- Ba4SnGeSeS7 (P1): r²SCAN+D3(BJ)-ATM (remark: doubtful: it includes the strain energy of another functional's geometry) energy of mixing from Ba4Sn2SeS7 and Ba4Ge2SeS7 in the P1 structure 6.489 meV/atom